With HSE06 hybrid DFT, we obtain for a SnSrS₂(001) slab (#11) (11.8 Å film) an electron affinity (EA) of 1.97 eV.

With DFT-LDA, we obtain for Cl replacing S (site 1 of 3) in Ba₂TeS₄ (#11) (1 in 16) (remark: doubtful: the moment doesn't fit the electron count, so bands are partly filled on this k-mesh) a total spin moment per cell of 0.756 μB and a maximum local spin moment of 0.100 μB.